Compound & Space group & Functional & Result \\
\hline
triclinic Cl$_8$Hg$_2$KRu & P$\bar{1}$, no. 2 & r²SCAN+rVV10 shifted to the HSE06 gap & RI at 589 nm (vibration direction 19° from b) 1.94; n (λ = 589 nm, E at 22° to c) 2.03; refractive index at 589 nm in a direction 22° from the a axis 2.11 \\
Ca$_5$Mg$_6$ & No. 12 & r2SCAN & real permittivity ε′ at 633 nm -13; imaginary permittivity ε″ at 633 nm 8.0 \\
K2Zn(NH2)4 & P-1 & r2SCAN & C$_{24}$ 3.4 GPa; C$_{25}$ -0.1 GPa; C$_{26}$ -0.1 GPa; C$_{34}$ -1.4 GPa; C$_{35}$ 3.9 GPa; C$_{36}$ -2.8 GPa \\
C$_8$H$_9$NS & No. 14 & r²SCAN+rVV10 & m$_e$* (DOS) 11 m_e; N$_c$ at room temperature 9.8e+20 per cm³; gap to the next-higher conduction band 0.00 eV; effective mass of holes 6.5 m_e; hole DOS effective mass 7.0 m_e; valence-band effective DOS at room temperature 4.7e+20 per cm³ \\
KBiHgSe$_3$ & No. 11 & r²SCAN+rVV10 & nearest-neighbour bond length d(Hg–Se) 2.65 Å; nearest-neighbour bond length d(Bi–Se) 2.74 Å; nearest-neighbour bond length d(K–Se) 3.32 Å \\
Sc$_3$Au$_4$Si$_4$ & No. 71 & r2SCAN & L* value 77; CIE 1976 a* coordinate 0.00; b* coordinate in CIELAB colour space 2; chroma (C*$_{ab}$) 2 \\
Cu$_2$Au$_3$In & No. 65 & r2SCAN & ε$_2$ at 3 eV excluding the intraband (Drude) term 7.9; ε$_2$ at 5 eV excluding the intraband (Drude) term 4.9 \\
Na$_2$PdNpO$_6$ & No. 148 & r2SCAN & electron eff. mass (ab plane) 7.3 m_e; electron effective mass along [001] 3.3 m_e \\
SrSc$_4$In$_5$ & No. 123 & r2SCAN & orbital-resolved DOS at E$_F$ for Sr 4d (eV⁻¹ per Sr atom) 0.53; orbital-resolved DOS at E$_F$ for Sc 3d (eV⁻¹ per Sc atom) 1.03; orbital-resolved DOS at E$_F$ for In 5s (eV⁻¹ per In atom) 0.042; orbital-resolved DOS at E$_F$ for In 5p (eV⁻¹ per In atom) 0.21 \\
Ti$_2$AsSe$_6$ & No. 12 & r²SCAN+rVV10 & nearest-neighbour bond length d(Ti–Se) 2.54 Å; nearest-neighbour bond length d(As–Se) 2.60 Å \\
ZnVP$_2$O$_7$ & No. 2 & r²SCAN+U & average electron effective mass 0.57 m_e \\
La2NiAuN & P4/mmm & r2SCAN & C$_{11}$ 150 GPa; C$_{12}$ 62.3 GPa; C$_{13}$ 77.9 GPa; C$_{33}$ 195 GPa; C$_{44}$ 29.1 GPa; C$_{66}$ 27.0 GPa \\
Cs$_2$HgZn$_2$Cl$_6$ & No. 2 & r²SCAN+rVV10 & Bader partial charge averaged over Cs sites 0.88 e; Bader partial charge averaged over Hg sites 0.01 e; Bader partial charge averaged over Zn sites 1.15 e; Bader partial charge averaged over Cl sites -0.68 e \\
CaLa$_2$Zn$_8$ & No. 71 & r2SCAN & unscreened free-carrier plasma energy ħω_p 2.96 eV; smallest principal Drude plasma energy ħω_p 2.61 eV; energy of the lowest plasmon mode 12.19 eV; negative of the ratio of the real to the imaginary part of the permittivity at 633 nm 0.44; percentage of solar radiation absorbed by an opaque slab 35 %; T$_{vis}$ of a 10 nm film 26 % \\
CaYPtGa & No. 38 & r2SCAN & bulk modulus B 67 GPa \\
C$_3$H$_5$NS$_2$ & No. 2 & r²SCAN+rVV10 & effective mass of electrons at an angle of 9° to the normal of the (100) plane 1.8 m_e; conduction-band effective mass at 7° from [011] 3.8 m_e; conduction-band effective mass at 15° from [01$\bar{1}$] 7.9 m_e \\